Simulation summary

According to r²SCAN, substitutional sulfur on the oxygen site (SO) in corundum (aluminium oxide) (overall spin moment 1 μB when the defect charge is +3, 0 μB when it is +2, metastable arrangement when it is +3) (remark: one charge is never the lowest (negative U); one charge would lose its carrier to a band; such values missed their lab check) has an energy of the effective phonon mode at charge +3, 1D configuration coordinate for the +3/+2 transition of 35 meV, a relaxation energy in charge state +2, from the equilibrium geometry of charge state +3 of 1.56 eV, a mean number of phonons emitted (Huang–Rhys factor) on relaxing in charge state +2 from the charge +3 geometry of 30, an energy of the effective phonon mode at charge +2, 1D configuration coordinate for the +3/+2 transition of 44 meV and a free-to-bound emission linewidth at 0 K (electron capture in charge state +3) of 0.77 eV.
At the r²SCAN level, interstitial Ir in amorphous NbN (inserted into the largest voids, then relaxed, average over sites) (remark: a learned potential made the glass) shows a Bader charge of Ir at the saddle point of the lowest-barrier hop of -0.45 e, an Ir Bader volume in the transition state for the lowest-barrier migration hop of 19.7 Å3, a local moment on the Ir atom at the top of the lowest migration barrier of 0.0 Bohr magnetons and a distance from Ir to its nearest atom at the easiest hop's saddle of 2.00 Å.
According to DD-PBE0, interstitial O in amorphous In-Ga-Zn oxide (In:Ga:Zn = 3:2:1) (at a site where it rests at charge 0 as a peroxide ion, with O bonded to Ga at 1.97 Å, Ga at 2.02 Å, Zn at 2.15 Å, and O bonded to In at 2.18 Å, Zn at 2.24 Å, Fermi level at the conduction band minimum, against ½O2) (remark: a learned potential made the glass; not checked against measurements, and a related check on crystals missed; a single hole may be bound too weakly; one site in one model) has a formation energy of the defect in the -1 charge state of 0.45 eV.
According to CCSD(T)//ωB97X-D3(BJ), electron-impact ion-pair formation from gas-phase LaOCl giving LaCl⁺ and O⁻ (remark: not checked against measurements) has a reaction threshold energy from thermochemistry at 0 K of 12.06 eV.